formula, method, remark, rate constant kex(400 °C) per path for exchange with a surface atom [s⁻¹]
a single Cu adatom on Cu(100) with Sb in a quarter of its top layer, transition-state theory on RPBE with r2SCAN+rVV10's prefactor, "not checked against measurements; the adatom is metastable, as it's lower once it enters or rearranges the surface; the added element's arrangement is assumed; the prefactor is assumed, and may be tenfold off; only a scale, as the barrier is under 3 kT", 2.2e+11